* monoclinic Y4Mg3Cu2 [C2/m, monoclinic]: DFT (r2SCAN) E_form -0.10 eV/atom